First-principles data

We ran rev-vdW-DF2 on Si2H6 adsorbed on Co/Si-terminated CoSi(100) precovered with 3.4 CH2CHCH2 per nm² (1.17 nm² cell) (remark: the layer rearranges into a higher form than its reference, and a lower one may exist; an adsorbed state may be short-lived; it may split as it lands) and found that its shortest Si–Co bond length between adsorbate and surface is 2.31 angstrom, its shortest bond from adsorbate Si to surface Si is 2.60 angstrom, its shortest H–Co bond length between adsorbate and surface is 1.51 angstrom, its longest Si–H bond in the adsorbed species is 1.76 angstrom and its Si-Si bond length of the adsorbed species is 2.46 angstrom.